Simulation summary

We ran GGA-PBE on NiRuSi2 (P4/mmm) (remark: doubtful: it includes the strain energy of another functional's geometry) and found that its heat of formation is -0.4 eV/atom.